First-principles data

Q: What does GGA-PBEsol give for the (010) surface of TiNb2CN2 (Imm2) (4.3 Å film)?
A: The electron work function is 3.12 eV.

Q: What does r²SCAN give for a (1 1 0)-oriented surface of titanium (Fm3̄m) (10.0 Å thick) (remark: doubtful: it includes the strain energy of another functional's geometry)?
A: The specific surface energy is 2.00 J/m^2.
Measurements on Ti (phase not stated) find a mean surface energy of 1.7 J/m² (high temperature, printed temperature unit doubtful).

Q: What does MACE-MPA-0 (machine-learned potential) give for a neutral C vacancy (site 2 of 3) in Si2GeC (P1) (36-atom cell, from the pure elements)?
A: The E_f is 0.54 eV.

Q: What does GGA-PBEsol give for the neutral titanium vacancy (site 2 of 4) in Ti₇NbN₈ (titanium niobium nitride) (C2/m) (32-atom supercell, referenced to the pure elements)?
A: The E_f is 3.74 eV.

Task: estimate the r²SCAN result for a (112̄0)-oriented surface of B2 P1 Sb1 (P3m1) (3.5 Å thick).
Answer: ionization energy 5.34 eV

Task: estimate the HSE06@PBE result for a (1 0 0)-oriented surface of Ga₂AlP₃ (gallium aluminum phosphide) (Imm2) (7.7 Å thick).
Answer: ionization energy 5.97 eV

Q: What does r²SCAN give for a (1 1 0)-oriented surface of lithium fluoride (15.6 Å thick)?
A: The ionization energy is 7.56 eV.
As measured, LiF (Fm-3m) has an ionisation energy of 12.3 eV (approximate; called work function, vacuum level to valence band top).

Task: estimate the r²SCAN+rVV10 result for Cd substituting for Al in ScGaAlInO6 (R3) (1 in 4).
Answer: net μ_spin per cell 1 μB and highest spin magnetic moment among all atomic sites 0.128 μB

Q: What does revPBE+D3(BJ) give for the (10-10) surface of hcp La (P63/mmc) (15.9 Å film) (remark: doubtful: the k-mesh, or the interpolation on it, may be too coarse)?
A: The DOS near EF (about ±0.2 eV) is 1.601 states/eV per atom.

Task: estimate the WC result for a (112̄0)-oriented surface of Al3 As2 Sb1 (P3m1) (4.2 Å thick).
Answer: conduction band minimum below the vacuum level 3.57 eV

Task: estimate the PET-OMat-S+D3(BJ) (machine-learned potential) result for nitrogen substituting for sulfur (site 3 of 3) in S3 Se1 W2 (P3m1) (1/12 substitution).
Answer: substitution energy E_sub 1.86 eV

Q: What does GGA-PBE give for a neutral arsenic-on-germanium antisite defect in zinc germanium diarsenide (R3m) (supercell size: 28 atoms)?
A: The DOS near EF (about ±0.4 eV) is 0.193 states/eV per atom.